Computed values

Calculations on GaZn4Au4Ag (No. 83) with r2SCAN+rVV10 yield a density of 13.05 g/cm³, an energy above competing phases of 48 meV/atom, a cohesive energy of 2.94 eV/atom and a states at Fermi level of 0.21 per eV per atom.

Calculations on PdSi2P3 (No. 44) with DFT-r2SCAN yield a density of 3.86 g/cm³, an energy above competing phases of 20 meV/atom, a cohesive energy of 4.24 eV/atom and a states at Fermi level of 0.12 per eV per atom.

With DFT-r2SCAN, we obtain for Mn4PdPt3 (I4/mmm) a density of 12.89 g/cm³, an energy above competing phases of -2 meV/atom, a cohesive energy of 4.97 eV/atom and a states at Fermi level of 0.08 per eV per atom.

In experiments on CoB (Pnma), the density is 7.25 g/cm³ (single crystal, 291 K, specific gravity). With DFT-r2SCAN, we obtain for CoB (No. 63) (spin-paired calculation) a density of 7.59 g/cm³, a cohesive energy of 5.73 eV/atom and a states at Fermi level of 0.313 per eV per atom.

Calculations on TcFe2O5 (No. 165) with r2SCAN+U yield a density of 5.80 g/cm³ and an energy above competing phases of 27 meV/atom.

Calculations on BiOS (No. 11) (spin-paired calculation) with r2SCAN+rVV10 yield a density of 7.26 g/cm³ and a cohesive energy of 3.80 eV/atom.

With DFT-r2SCAN, we obtain for Fe4Ge3 (No. 164) a density of 7.47 g/cm³, an energy above competing phases of 35 meV/atom and a states at Fermi level of 0.46 per eV per atom.

Calculations on Ga3Co4 (No. 139) with DFT-r2SCAN yield a density of 9.03 g/cm³, an energy above competing phases of 30 meV/atom, a cohesive energy of 4.05 eV/atom and a states at Fermi level of 0.53 per eV per atom.

Calculations on RuSi3 (No. 2) with DFT-r2SCAN yield a density of 5.04 g/cm³, an energy above competing phases of 130 meV/atom, a cohesive energy of 5.37 eV/atom and a states at Fermi level of 0.11 per eV per atom.

Calculations on HfHO (No. 115) with DFT-r2SCAN yield a density of 10.94 g/cm³, an energy above competing phases of 70 meV/atom, a cohesive energy of 5.94 eV/atom and a states at Fermi level of 0.14 per eV per atom.

With DFT-r2SCAN, we obtain for BiRuO4 (P21) a density of 8.16 g/cm³, an energy above competing phases of 5 meV/atom and a cohesive energy of 4.52 eV/atom.

With DFT-r2SCAN, we obtain for Ti3BC2 (No. 63) a density of 4.74 g/cm³, an energy above competing phases of 46 meV/atom, a cohesive energy of 6.87 eV/atom and a states at Fermi level of 0.28 per eV per atom.

With DFT-r2SCAN, we obtain for AgZr2B3 (No. 160) a density of 7.02 g/cm³, an energy above competing phases of 44 meV/atom, a cohesive energy of 6.24 eV/atom and a states at Fermi level of 0.34 per eV per atom.

With DFT-r2SCAN, we obtain for MoTi2N4 (No. 62) a density of 5.58 g/cm³, a cohesive energy of 6.21 eV/atom and a states at Fermi level of 0.04 per eV per atom.

With DFT-r2SCAN, we obtain for Mo2ZrN4 (No. 71) a density of 7.52 g/cm³, an energy above competing phases of 149 meV/atom, a cohesive energy of 5.99 eV/atom and a states at Fermi level of 0.36 per eV per atom.

Calculations on Hf4ScAuBa6O18 (No. 71) with DFT-r2SCAN yield a density of 7.99 g/cm³, an energy above competing phases of 9 meV/atom and a cohesive energy of 6.41 eV/atom.